Cs2Pd (P63/mmc) was studied in r²SCAN+rVV10, where its total magnetic moment per atom equals 0.00 μB/atom.
Within r²SCAN, tetragonal copper vanadium oxide Cu2VO4 (#141) (remark: the magnetic order is undecided) is found to have a total magnetic moment per atom of 0.00 μB/atom.